Simulation summary

Within DFT-PBEsol, Ga7P4Sb3 (Cm) (Cm order with 33% unlike pairs) (remark: doubtful: it includes the strain energy of another functional's geometry) is found to have a total energy with respect to the Cm configuration with 52% unlike-atom pairs of 1.357 meV/atom.